{"formula": "monoclinic C8H18N2O4", "sg": "C2/m", "case": "P = 4 GPa", "xc": "r2SCAN+D3(BJ)", "CBM effective mass [m0]": 1.72}
{"formula": "orthorhombic Mg3P2O8", "sg": "Cmce", "case": "+2% biaxial strain parallel to (001), zero out-of-plane strain", "xc": "r²SCAN", "CBM effective mass [m0]": 0.44}
{"formula": "triclinic C20H17ClN2O4", "sg": "P1", "case": "P = 2 GPa", "xc": "r2SCAN+D3(BJ)", "remark": "doubtful", "CBM effective mass [m0]": 5.04}
{"formula": "tetragonal Ag3CuY4Te8", "sg": "P-4", "xc": "GGA-PBEsol", "CBM effective mass [m0]": 1.11}
{"formula": "tetragonal Cu2InGaS4", "sg": "I-42m", "case": "P = 4.5 GPa", "xc": "GGA-PBEsol", "CBM effective mass [m0]": 0.09}
{"formula": "tetragonal Ba2Ca2SbBiS", "sg": "I4mm", "xc": "SOGGA", "CBM effective mass [m0]": 0.14}
{"formula": "trigonal La3YLu2O9", "sg": "P3m1", "case": "ε_biax = -3% in the (10-10) plane", "xc": "r²SCAN", "CBM effective mass [m0]": 1.82}
{"formula": "Sn2BeCd3Se6", "sg": "P3m1", "xc": "HSE", "CBM effective mass [m0]": 0.68}
{"formula": "trigonal W2MoSe4Te2", "sg": "P3m1", "xc": "LDA", "CBM effective mass [m0]": 0.46}
{"formula": "triclinic C7H3ClN2O2", "sg": "P-1", "case": "P = 3 GPa", "xc": "rVV10", "remark": "doubtful", "CBM effective mass [m0]": 7.18}
{"formula": "orthorhombic MgHg2Zn3Te6", "sg": "Pmm2", "case": "P = 4 GPa", "xc": "HLE17", "CBM effective mass [m0]": 0.12}
{"formula": "Y2ScAlN4", "sg": "C2/m", "xc": "mTASK", "CBM effective mass [m0]": 0.31}
{"formula": "trigonal HfMo2Se8", "sg": "P-3m1", "xc": "HSE06+D3(BJ)", "CBM effective mass [m0]": 0.66}
{"formula": "monoclinic C24H14N2O2Te2", "sg": "P2_1/c", "xc": "HSEsol", "remark": "doubtful", "CBM effective mass [m0]": 4.32}
{"formula": "hexagonal La2Te2HF", "sg": "P-6m2", "xc": "rSCAN", "CBM effective mass [m0]": 0.36}
{"formula": "monoclinic K4Sn4As2SbP", "sg": "Cm", "xc": "GGA-PBEsol", "CBM effective mass [m0]": 0.12}